First-principles data

Q: What does r2SCAN-D4//ωB97X-D3(BJ) give for the gas-phase dissociative ionization e⁻ + ZnH(tBu) → ZnH⁺ + tBu + 2 e⁻ (remark: not checked against measurements)?
A: The thermodynamic threshold energy at 0 K is 10.36 eV.

Q: What does PBE0-D3(BJ)//ωB97X-D3(BJ) give for the gas-phase dissociative ionization e⁻ + BeS → Be⁺ + S + 2 e⁻ (remark: not checked against measurements)?
A: The thermodynamic threshold energy at 0 K is 12.36 eV.